Within HSE06, an O vacancy with added N near the interface of amorphous Al2O3 on amorphous InGaZnO4 (0.2 Å into the amorphous InGaZnO4 from interface 1) (remark: one site in one model; the defect moves or rebonds away from this site; its depth differs with its charge) is found to have an integrated spin density in charge state +5 of 0.00 Bohr magnetons, a d(N–O), shortest bond of the N atom, q = +5 of 1.199 Å and a q_IAO(N), charge state +5 of 0.23 e. an O dangling bond (backed by one Si) with added H near the interface of SiO2 on 3C-SiC(001) (z = 3.6 Å into amorphous SiO2, with z = 0 at interface 1) was studied in HSE06 (remark: one site in one model), where its integrated spin density in charge state 0 equals 0.00 Bohr magnetons. an As vacancy near the interface of pseudomorphic Al0.25Ga0.75As on GaAs(001) (2.1 Å into Al0.25Ga0.75As from interface no. 1, site having 1 Al and 3 Ga atoms as bonding partners) was studied in HSE06 (remark: one site in one model), where its integrated spin density in charge state +3 equals 0.00 Bohr magnetons and its minimum gallium–gallium separation across the vacancy in the +3 charge state equals 4.87 Å. Within HSE06, an O vacancy near the interface of ZrO2/SiO2 on Si(001) (a-SiO2, 2.3 Å from interface 3, the 2nd SiO2/ZrO2 interface, site with 2 Si neighbours) (remark: one site in one model) is found to have an integrated spin density in charge state 0 of 0.00 Bohr magnetons and a minimum silicon–silicon separation across the vacancy in the 0 charge state of 2.42 Å. interstitial H near the interface of HfO2/SiO2 on Si(001) (4.8 Å into the amorphous HfO2 from interface 2, the first interface of SiO2 with HfO2, bonded to 1 O at charge +1, bonded to 3 Hf at charge -1) was studied in HSE06 (remark: one site in one model; the H stays a proton, with its electrons on the stack's own atoms), where its integrated spin density in charge state 0 equals 1 Bohr magnetons, its d(H–O), shortest bond of the H atom, q = 0 equals 0.980 Å, its q_IAO(H), charge state 0 equals 0.38 e and its largest Hirshfeld-projected spin on any one atom, an Hf atom, charge state 0 equals 0.41 Bohr magnetons. interstitial hydrogen near the interface between amorphous La2O3 and the underlying amorphous SiO2 (site in a-SiO2 at 2.4 Å from interface no. 1, bound to 1 O in the +1 state and to 1 Si in the -1 state) was studied in HSE06 (remark: one site in one model), where its integrated spin density in charge state 0 equals 1 Bohr magnetons, its d(H–La), shortest bond of the H atom, q = 0 equals 2.796 Å, its q_IAO(H), charge state 0 equals 0.06 e and its largest Hirshfeld-projected spin on any one atom, an H atom, charge state 0 equals 0.74 Bohr magnetons. the Se_S–V_S complex with the vacancy across the layer in free-standing monolayer 2H-WS2 was studied in HSE06 (remark: such sites, shapes and spins missed their lab check), where its overall spin moment when the charge is 0 equals 0.0 Bohr magnetons, its distance from Se to the nearest W atom, charge state q = 0 equals 2.50 Å, its Se Bader charge, charge state 0 equals -0.52 e, its overall spin moment when the charge is -1 equals 1 Bohr magnetons, its distance from Se to the nearest W atom, charge state q = -1 equals 2.50 Å and its Se Bader charge, charge state -1 equals -0.58 e. an N dangling bond (backed by two Si) with Se in place of the N near the interface of nitrided SiO2 on Si(110) (0.2 Å from interface 2 on the Si side) was studied in HSE06 (remark: one site in one model), where its integrated spin density in charge state 0 equals 0.00 Bohr magnetons, its d(Se–Si), shortest bond of the Se atom, q = 0 equals 2.215 Å and its q_IAO(Se), charge state 0 equals -0.30 e. Within HSE06, interstitial H in the Al2O3/Ge(001) interface region (0.0 Å into a-Al2O3 from interface 2, where Al2O3 meets the lower (001) face of Ge, +1 charge: 1 O neighbour(s), -1 charge: 1 Ge neighbour(s)) (remark: one site in one model; its depth differs with its charge) is found to have an integrated spin density in charge state -1 of 0.00 Bohr magnetons, a d(H–Ge), shortest bond of the H atom, q = -1 of 1.606 Å and a q_IAO(H), charge state -1 of -0.17 e. a near-interface Si dangling bond (three N neighbours) with an extra F, Si3N4 on polar-face Al0.25Ga0.75N (5.1 Å into amorphous Si3N4 from interface 2 (N face, (000-1), of Al0.25Ga0.75N)) was studied in HSE06 (remark: one site in one model), where its integrated spin density in charge state 0 equals 0.00 Bohr magnetons, its d(F–Si), shortest bond of the F atom, q = 0 equals 1.580 Å and its q_IAO(F), charge state 0 equals -0.52 e. Within HSE06, interstitial oxygen near the interface between amorphous HfO2 and the underlying amorphous In3GaZn2O8 (4.3 Å from interface 2 in the amorphous In3GaZn2O8 layer, with 2 In and 2 Zn nearest neighbors at charge +2 versus 3 In and 1 Zn at charge -2) (remark: one site in one model; the defect moves or rebonds away from this site; its depth differs with its charge) is found to have an integrated spin density in charge state +2 of 2 Bohr magnetons, a d(O–Zn), shortest bond of the O atom, q = +2 of 1.879 Å, a q_IAO(O), charge state +2 of -1.04 e and a largest Hirshfeld-projected spin on any one atom, an O atom, charge state +2 of 0.97 Bohr magnetons. Within HSE06, an O vacancy near the interface of HfO2 on Ge(001) (1.1 Å into the amorphous HfO2 from interface 2, the lower (001) face of Ge against HfO2, at a site bonded to 1 Ge + 1 Hf) (remark: one site in one model) is found to have an integrated spin density in charge state -2 of 0.00 Bohr magnetons and a shortest Ge-Hf internuclear distance across the vacancy with the defect in charge state -2 of 3.31 Å. Within HSE06+D3(BJ), the oxygen-vacancy–hydrogen complex near the interface of amorphous-HfO2-capped monolayer WS2 (z = 1.1 Å into amorphous HfO2, with z = 0 at interface 1) (remark: one site in one model; the passivant doesn't stay bonded at the defect) is found to have an integrated spin density in charge state +2 of 1 Bohr magnetons, a d(H–O), shortest bond of the H atom, q = +2 of 0.971 Å, a q_IAO(H), charge state +2 of 0.37 e and a largest Hirshfeld-projected spin on any one atom, an Hf atom, charge state +2 of 0.38 Bohr magnetons. Within HSE06, an H-containing Si vacancy near the interface of Si2N2O on (001) Si (3.5 Å from interface 1 on the Si side) (remark: one site in one model) is found to have an integrated spin density in charge state +1 of 0.00 Bohr magnetons, a d(H–Si), shortest bond of the H atom, q = +1 of 1.495 Å and a q_IAO(H), charge state +1 of -0.08 e. Within r²SCAN+rVV10, one H atom on free-standing graphene with a divacancy rebuilt as three pentagons and three heptagons (at the transition state for permeation) (remark: bonds of the sheet break open) is found to have a total m_spin of 0.00 Bohr magnetons. an O vacancy with 2 of its neighboring O swapped for 2 N, near the a-HfO2/a-In2O3 interface (z = 5.4 Å into amorphous HfO2, with z = 0 at interface 1) was studied in HSE06 (remark: one site in one model; involves a charge at which two N have bonded as N2 or its anion; the defect moves or rebonds away from this site), where its integrated spin density in charge state +5 equals 1 Bohr magnetons and its largest Hirshfeld-projected spin on any one atom, an N atom, charge state +5 equals 0.37 Bohr magnetons.